DFT (r2SCAN) predicts that Ba5Ac2Nb16O40 (P2/m) (nonmagnetic calculation) has a density of 6.25 g/cm³, a cohesive energy of 6.72 eV/atom and a states at Fermi level of 0.147 per eV per atom.

DFT (r2SCAN) predicts that CaAlSiH (P4/nmm) has a magnetic moment of 0.00 μB/atom.